Simulation summary

cassiterite (tin(IV) oxide), substitutional cadmium on the tin site, charge -1, spin 1/2, about C2h symmetry, nucleus: Sn with 6 O at 2.06 to 2.07 Å, 4.21 Å from the atom with the most spin, mean of 4 alike; r2SCAN on HSE06 geometries (remark: the isotropic part lacks core polarization); isotropic component of the tin-119 hyperfine tensor: 18.0 MHz; ¹¹⁹Sn dipolar hyperfine coupling T (A∥ = a_iso + 2T): 0.20 MHz